First-principles data

Task: estimate the r²SCAN with semicore states result for an In atom (bonded to 5 O at 2.03 to 2.48 Å) in amorphous InGaZnO4 generated with a cooling rate of 270 K/ps (undefected host, quenched structure no. 8) (remark: such values missed their lab check, which had only other elements; a learned potential made the glass).
Answer: C_Q(¹¹⁵In) -238 MHz